Task: estimate the GGA-PBEsol result for Ga4SbAs3 (P-43m).
Answer: atomic volume 24 Å³/atom

Q: What does GGA-PBE give for tantalum niobium oxide (TaNbO₅) (Pmc2₁) (remark: doubtful)?
A: The hole conductivity effective mass (directional harmonic mean) is 5.174 m_0.

Q: What does GGA-PBEsol give for barium tantalum tin oxide (Ba₂TaSnO₆) (P4/mmm)?
A: The a is 4.104 angstrom and the lattice constant c is 16.52 angstrom.

Q: What does r2SCAN+rVV10 give for a two-dimensional (2D) nanosheet of calcium cadmium iodide (CaCdI₄) (P2/m) (thickness 1 layer)?
A: The E_vac − E_VBM is 6.9 eV.